compound	symmetry	system	theory	remark	result
SnSiC2 (11-20)	No. 160	film thickness 6.7 Å	HSE06@PBE	-	EA 4.35 eV
CuPt-type Ga2AsSb (11-20)	-	film thickness 6.4 Å	SevenNet-l3i5 (machine-learned potential)	-	specific surface energy 0.46 J/m2
Ba2SrTi3O9	Pmm2	neutral Ba vacancy, 30-atom cell	r2SCAN	doubtful	total magnetic moment per cell 2 Bohr magnetons
RhAl2	Fm-3m	Ni substituting for Al, 1 in 16	AM05	doubtful	ΔE_sub 1.44 eV
GeSiO4 (1 0 0)	No. 31	film thickness 7.0 Å	HSE06@PBE	-	computed VBM–CBM gap 2.92 eV
Co2Ni2Cu	No. 71	-	MACE-MPA-0 (machine-learned potential)	-	Hill-averaged shear modulus GH 91.75 GPa; Hill-averaged Young's modulus 236.7 GPa
Sn2GeSiO8	No. 6	-	PBEsol	doubtful: it includes the strain energy of another functional's geometry	E_form -1.94 eV atom⁻¹
Os4Cd3Si3	No. 12	neutral Si-site vacancy (V_{Si}) (next to 2 Cd, 5 Os and 5 Si), 30-atom supercell, referenced to the pure elements	PET-MAD-S 1.6 (machine-learned potential)	-	defect formation energy 2.99 eV